Computed values

We ran PBE0-D3(BJ)//ωB97X-D3(BJ) on the gas-phase dissociative electron attachment e⁻ + InMe3(thf) → InMe2(thf)⁻ (as loosely held pieces) + CH3 (thf: tetrahydrofuran) (remark: not checked against measurements) and found that its reaction threshold energy from thermochemistry at 0 K is 1.72 eV.